Computed values

Q: What does RPBE give for the (111) facet of Cr23C6-type Fe23B6 (Fm-3m)?
A: The DFT-RPBE adsorption energy E_ads of N is -1.02 eV.

Task: estimate the RPBE result for the (100) facet of Mo3Zn (Pm-3n) (slab: large).
Answer: DFT-RPBE adsorption energy E_ads of N -1.58 eV, DFT-RPBE adsorption energy E_ads of O -1.48 eV and nitrogen adsorption energy minus oxygen adsorption energy calculated with the RPBE functional -0.10 eV

Task: estimate the RPBE result for the (010) facet of LaRhAl2 (Cmcm).
Answer: DFT-RPBE adsorption energy E_ads of N -1.62 eV

Task: estimate the RPBE result for the (10-10) facet of scandium arsenide (P63/mmc).
Answer: DFT-RPBE adsorption energy E_ads of N 0.93 eV